DFT results

[r2SCAN with HSE06 band edges] orthorhombic Sr₃BaO₄ (Cmmm, #65), substitutional vanadium impurity at the Sr site, Wyck. 2b, frac. coords. 0.5 0 0: no. of unpaired electrons for defect charge +3 = 0.00, no. of unpaired electrons for defect charge +2 = 1, no. of unpaired electrons for defect charge +1 = 2, no. of unpaired electrons for defect charge 0 = 3
[r2SCAN with HSE06 band edges] alpha-quartz SiO₂ (P3₂21, #154), Au interstitial (Auᵢ) (remark: further charges may be stable): no. of unpaired electrons for defect charge +2 = 1, no. of unpaired electrons for defect charge +1 = 0.00, no. of unpaired electrons for defect charge -1 = 0.00
[r2SCAN with HSE06 band edges] orthorhombic Be₂CdSe₃ (Fdd2, #43), Se self-interstitial (Seᵢ): no. of unpaired electrons for defect charge +2 = 0.00, no. of unpaired electrons for defect charge +1 = 1, no. of unpaired electrons for defect charge 0 = 0.00, no. of unpaired electrons for defect charge -2 = 0.00
[r2SCAN with HSE06 band edges] cubic GaLiK₂F₆ (Fm3̄m, #225), Ga self-interstitial (Gaᵢ): no. of unpaired electrons for defect charge +3 = 0.00, no. of unpaired electrons for defect charge +1 = 0.00, no. of unpaired electrons for defect charge 0 = 1, no. of unpaired electrons for defect charge -1 = 0.00
[r2SCAN with HSE06 band edges] monoclinic SnHf₃O₈ (P2, #3), substitutional Fe impurity at the Hf site (Fe_Hf), Wyckoff position 1c at (0.5, 0.5, 0) (remark: further charges may be stable): no. of unpaired electrons for defect charge +2 = 4, no. of unpaired electrons for defect charge +1 = 3, no. of unpaired electrons for defect charge 0 = 4, no. of unpaired electrons for defect charge -1 = 5, no. of unpaired electrons for defect charge -2 = 4, no. of unpaired electrons for defect charge -4 = 4
[r2SCAN+rVV10 with HSE06 band edges] rhombohedral CdHgSeS (R3m, #160), substitutional vanadium impurity at the Cd site (remark: further charges may be stable): no. of unpaired electrons for defect charge +1 = 2
[r2SCAN+rVV10 with HSE06 band edges] K4BeP2 (R-3m), Li on Be's site (remark: further charges may be stable): no. of unpaired electrons for defect charge 0 = 1, no. of unpaired electrons for defect charge -1 = 0.00
[r2SCAN+rVV10 with HSE06 band edges] trigonal Nb₃TeI₇ (P3m1, #156), H interstitial (Hᵢ): no. of unpaired electrons for defect charge +1 = 0.00, no. of unpaired electrons for defect charge 0 = 1
[r2SCAN with HSE06 band edges] chalcopyrite ZnGeAs2 (I-42d), interstitial As: no. of unpaired electrons for defect charge +1 = 0.00, no. of unpaired electrons for defect charge 0 = 1, no. of unpaired electrons for defect charge -1 = 0.00
[r2SCAN with HSE06 band edges] monoclinic Ag₂B₂SeS₃ (C2, #5), missing S atom (v_S), Wyckoff position 4c at (0.26, 0.22, 0.35): no. of unpaired electrons for defect charge +2 = 0.00, no. of unpaired electrons for defect charge 0 = 0.00, no. of unpaired electrons for defect charge -1 = 1, no. of unpaired electrons for defect charge -2 = 0.00
[r2SCAN with HSE06 band edges] monoclinic ZnMg₂S₃ (Cc, #9), substitutional Fe impurity at the Mg site (Fe_Mg), 4a position with (x, y, z) = (0, 0.08, 0): no. of unpaired electrons for defect charge +1 = 5, no. of unpaired electrons for defect charge 0 = 4, no. of unpaired electrons for defect charge -1 = 3
[r2SCAN with HSE06 band edges] monoclinic HgCu₂GeSeS₃ (Cm, #8), substitutional Sb impurity at the Ge site (Sb_Ge): no. of unpaired electrons for defect charge +1 = 0.00, no. of unpaired electrons for defect charge 0 = 1
[r2SCAN with HSE06 band edges] antifluorite Na₂S (Fm3̄m, #225), S self-interstitial (Sᵢ) (remark: further charges may be stable): no. of unpaired electrons for defect charge +2 = 0.00, no. of unpaired electrons for defect charge +1 = 1, no. of unpaired electrons for defect charge 0 = 0.00, no. of unpaired electrons for defect charge -2 = 0.00
[r2SCAN with HSE06 band edges] orthorhombic Y₂SrO₄ (Cmcm, #63), substitutional Mg impurity at the Y site (Mg_Y): no. of unpaired electrons for defect charge +1 = 0.00, no. of unpaired electrons for defect charge 0 = 1, no. of unpaired electrons for defect charge -1 = 0.00
[r2SCAN+rVV10 with HSE06 band edges] triclinic In₂ZnTe₃Se (P1, #1), substitutional Fe impurity at the Zn site (Fe_Zn) (remark: further charges may be stable): no. of unpaired electrons for defect charge +1 = 5, no. of unpaired electrons for defect charge 0 = 4, no. of unpaired electrons for defect charge -1 = 3
[r2SCAN with HSE06 band edges] ZnSnP14 (Pnma), Se on P's site, site 8d at 0.14 0.05 0.12: no. of unpaired electrons for defect charge +1 = 0.00, no. of unpaired electrons for defect charge 0 = 1, no. of unpaired electrons for defect charge -1 = 0.00